With r2SCAN+rVV10, we obtain for Cs₃LuAs₂ [Ibam, no. 72] an E_f of -0.88 eV/atom.
Calculations on C₁₆H₁₂NiO₁₂ [P-1, no. 2] with r2SCAN+rVV10 yield an E_f of -0.67 eV/atom.
With r2SCAN+rVV10, we obtain for CdSn2S2Br2 [C2/m] an E_f of -0.72 eV/atom.
With r2SCAN+rVV10, we obtain for Eu₂AsBr [R-3m, no. 166] an E_f of -1.82 eV/atom.